Calculated properties

anisotropic Eliashberg theory in PBEsol run on LiSn (I213) finished: superconducting transition temperature from anisotropic Eliashberg theory = 3.4 K
anisotropic Eliashberg theory in PBEsol run on TiCuH (P4/mmm) finished: superconducting transition temperature from anisotropic Eliashberg theory = 0.3 K
anisotropic Eliashberg theory in PBEsol run on Cd2Pb3 (I4/mmm) finished: superconducting transition temperature from anisotropic Eliashberg theory = 4.7 K
anisotropic Eliashberg theory in PBEsol run on LiNbSiAs (P4/nmm) finished: superconducting transition temperature from anisotropic Eliashberg theory = 0.3 K